| Compound | Space group | Method | Remark | Volume [Å³/atom] |
|---|---|---|---|---|
| Mg5Pt3 | I4/mcm | r2SCAN meta-GGA | - | 17 |
| Sc3Ru2Al | P4/mmm | PET-MAD-S 1.6 (machine-learned potential) | - | 17 |
| MgZr3Sc3Sn | Pm | HISS | - | 23 |
| ScWN3 | P2_1/m | DFT (PBEsol) | - | 14 |
| ordered Hg0.25Zn0.75S0.75Te0.25 | Cm | DFT (PBEsol) | - | 23 |
| LiYS2 | I4_1/amd | PET-OMAD-S (machine-learned potential) | - | 20 |
| Na2H4InO4Cl | P4/nmm | HSE06 hybrid DFT | - | 13 |
| YTaN2O | Pmc2_1 | r2SCAN meta-GGA | - | 13 |
| ordered Hg0.5Zn0.5O | R-3m | DFT (PBEsol) | - | 13 |
| YPd3Au4 | Immm | PET-OMat-S (machine-learned potential) | - | 18 |
| ordered In0.6Al0.4P0.4As0.6 | Cm | MACE-MPA-0 (machine-learned potential) | - | 26 |
| Nb2CoSi2 | C2/m | r2SCAN meta-GGA | - | 14 |
| Pd6SnSb2 | P-62m | r2SCAN+SOC | - | 17 |
| Y3NiPtAg3 | P-62c | DFT (PBEsol) | - | 20 |
| ZrPd4Al3 | R-3m | EAM (force field) | doubtful: it relaxed to a cell whose proportions differ from the given one's by over 8% | 17 |
| Ir2NiGe4 | C2/m | DFT (PBEsol) | - | 16 |
| Pd3RhNi | Cm | SevenNet-l3i5 (machine-learned potential) | - | 14 |
| Ir4Rh6NiPt3 | P1 | PET-OMat-S (machine-learned potential) | - | 14 |
| Zr2CoPtCu2Al2 | P-4m2 | DFT (PBEsol) | - | 15 |
| CoPt2Al4 | R-3m | r2SCAN+SOC | - | 15 |
| ScNi2Sb | P6_3/mmc | SevenNet-l3i5 (machine-learned potential) | - | 16 |
| Be2CdSe3 | Cc | r2SCAN meta-GGA | - | 20 |
| Ni3Ag3Al2 | Pmm2 | r2SCAN meta-GGA | - | 14 |
| Ca2MnV2O8 | C2/m | HSE06 hybrid DFT | - | 12 |